DFT results

r2SCAN predicts that Mn2Np (Fd-3m) has a width of the photon-energy range with indefinite permittivity of 0.00 eV, a CIELAB chroma of 10, a lightness index L* of 84, a CIELAB red–green component of 5, a CIELAB b* of 9 and a smallest principal plasma frequency ħω_p of 2.87 eV.